Simulation summary

antipolar Pbca phase of Hf<sub>0.5</sub>Zr<sub>0.5</sub>O<sub>2</sub> with Ca substituted on 6.25% of the cation sites and 3.12% of the O sites vacant for charge compensation, Hf<sub>15</sub>Zr<sub>15</sub>Ca<sub>2</sub>O<sub>62</sub> SQS supercell, one configuration, matched to the polar phase's (001) plane at +2% biaxial strain, own lowest-energy orientation
functional: r²SCAN+rVV10
effective coordination number of Ca: 5.9
mean Ca bond length: 2.332 Å
effective coordination number of Hf: 6.6
mean Hf bond length: 2.133 Å
effective coordination number of Zr: 6.6
mean Zr bond length: 2.155 Å